[DFT-LDA] Se1 Te1 W1 (P-6m2) (remark: doubtful): effective mass of electrons = 0.40 m_e